Within DFT-r2SCAN, a substitutional Sb atom paired with the Si self-interstitial (Sb_{Si}–Si_{i}) in Si-I (μ_tot(q = +1) = 0 μB, μ_tot(q = 0) = 1 μB, q = +1 in a metastable atomic configuration) (remark: it has rearranged away from the named sites; one charge would lose its carrier to a band; such energies were too low in their lab check) is found to have a vertical emission energy for recombination of a conduction band electron with the defect in charge state +1 of 0.77 eV. Within DFT-HSE06, a Tc-for-Ti substitution (Tc_{Ti}) in tetragonal SrTiO3 (I4/mcm) (charge +1, spin 1, about C1 symmetry, nucleus: O with 2 Ti at 1.87 to 2.04 Å and 2 Sr at 2.73 Å, 4.37 Å from the atom with the most spin, mean of 2 alike) (remark: some of the distortion may be the host's own) is found to have an oxygen-17 hyperfine interaction tensor eigenvalue closest to zero of 0.03 MHz, a ¹⁷O A-tensor eigenvalue of intermediate magnitude of 0.04 MHz, a principal component of A(¹⁷O) with the largest absolute value of -1.66 MHz and a core correction A_1c to the ¹⁷O Fermi-contact hyperfine coupling of 0.37 MHz. the gas-phase oxidative addition CuCp + SiH4 → CuH(SiH3)Cp was studied in PBE0-D3(BJ)//ωB97X-D3(BJ) (remark: the same calculation in ωB97M-V missed its lab check on activation energies; part of the path wasn't followed, so the barrier may be higher), where its enthalpy of the triplet-path transition state relative to the isolated reactants at 298 K equals 158.4 kJ/mol. Within r2SCAN on r2SCAN+rVV10 geometries, the adsorbed product of the step O-H* + O-WF5* → (O)2WF4* + HF (earlier: WF6 binds at O-H and loses F as HF) on hydroxyl-covered (0001) face of alpha-Al2O3 bearing 15.3 bridged OH groups per square nanometre (coverage = 0.73/nm2) (remark: the product may have lower forms) is found to have an adsorption-induced vacuum level shift ΔE_vac (relative to the surface without adsorbate) of 1.23 eV. Within DD-PBE0 on HSE06 geometries, a Mg-for-Si substitution paired with the Cu interstitial (Mg_{Si}–Cu_{i}) in alpha-quartz SiO2 (charge +2, spin 3/2, about C1 symmetry, nucleus: Mg with 4 O at 1.91 to 1.95 Å, part of the defect, 1.95 Å from the atom with the most spin) (remark: the sign means little, as η is near 1) is found to have a C_Q(²⁵Mg) of -7.44 MHz. Within DFT-r2SCAN, an O atom (bonded to 1 In and 2 Ga; 3.90 Å from the defect) at an O vacancy (charge +2; the missing O was bonded to 1 In, 1 Ga and 2 Zn; nearest metals Zn at 2.2 Å, Ga at 2.3 Å, Zn at 2.4 Å, In at 2.6 Å and Zn at 3.4 Å) in amorphous In-Ga-Zn oxide (In:Ga:Zn = 2:1:3) (remark: not checked against measurements; a learned potential made the glass; without the cell's charged background, about 0.2 eV higher per unit of positive charge; with the core hole its sign may differ) is found to have an O 1s XPS binding energy shift (initial-state approximation) referenced to the mean of all O sites in the defect-free film of 0.03 eV and an initial-state O 1s core-level shift (CLS) from the same atom's binding energy in the pristine structure of 0.41 eV. Within DFT-HSE06, Co on Pd's site in free-standing monolayer PdS2 (pentagonal) (remark: such values missed their lab check) is found to have a (1+/0) defect level above the top of the valence band of -0.25 eV, a (1+/0) defect level below the bottom of the conduction band of 2.44 eV, a (+1/0) transition level referenced to vacuum of -6.46 eV, a (0/1-) defect level above the top of the valence band of 2.39 eV, a (0/1-) defect level below the bottom of the conduction band of -0.21 eV and a (0/-1) transition level referenced to vacuum of -3.81 eV. Within r2SCAN on HSE06 geometries, an Al-for-Y substitution paired with the H interstitial (Al_{Y}–H_{i}) in cubic Y2O3 (charge +2, spin 1/2, on the Y site with 6 O at a mean 2.28 Å, about C1 symmetry, nucleus: Y with 6 O at 2.19 to 2.41 Å, 2.32 Å from the atom with the most spin) (remark: the isotropic part lacks core polarization) is found to have a ⁸⁹Y isotropic hyperfine coupling constant of 5.50 MHz and an anisotropic ⁸⁹Y hyperfine parameter b (A∥ = a + 2b) of 0.25 MHz. Within DD-r2SCAN, a W-for-Ga substitution (W_{Ga}) in cubic GaAs (minimum-energy configuration at every charge state) is found to have a trace of the relaxation volume tensor for q = +1, E_F at the VBM of 5.5 Å^3, a relaxation volume for q = +1, E_F at the CBM of 23.7 Å^3, a dE_f/dε_∥ ((001) biaxial strain, tension positive, charge state +1, E_F = E_VBM) of -29 meV/% and a ∂E_form/∂ε for [110] uniaxial loading with free lateral relaxation, tensile strain positive, charge +1, Fermi energy at the VBM of -14 meV/%. an adlayer of BH on Ir(100) (1.19 nm² cell) was studied in RPBE//rev-vdW-DF2 (remark: at best metastable in rev-vdW-DF2), where its average formation energy per adsorbed species at 23.5 per square nanometre, relative to BH3 and H2 in the gas phase equals -1.22 eV. An O atom (bonded to 1 In and 2 Ga; 3.59 Å from the defect) at interstitial H (charge +1; as a hydroxyl; nearest metals Ga at 2.4 Å, Ga at 2.5 Å, Ga at 2.6 Å, Ga at 3.0 Å and Ga at 3.4 Å) in In-Ga-O in the amorphous phase (In:Ga at. ratio 1:5) was studied in DFT-r2SCAN (remark: not checked against measurements; a learned potential made the glass; without the cell's charged background, about 0.2 eV higher per unit of positive charge; with the core hole its sign may differ), where its O 1s XPS binding energy shift (initial-state approximation) referenced to the mean of all O sites in the defect-free film equals 0.11 eV and its initial-state O 1s core-level shift (CLS) from the same atom's binding energy in the pristine structure equals -0.01 eV. Within LC-ωPBE-D3(BJ)/SMD//B3LYP-D4, aqueous-phase scission of the silicon–oxygen bond in Si(OSiH3)F2-OSiH3 (a molecular model for SiO2) by the HF2⁻ ion (no extra explicit H2O, [etchant] = 1 M, associative mechanism) (remark: this method missed its lab check; with so few waters the separated reactants lie too high, so the etchant seems too reactive) is found to have a ΔG(TS3, Si–O cleavage) vs. separated reactants at 25 °C of 4.6 kJ/mol and a Gibbs energy ΔG of the post-reactive complex relative to the reactants at infinite separation (25 °C) of -16.9 kJ/mol.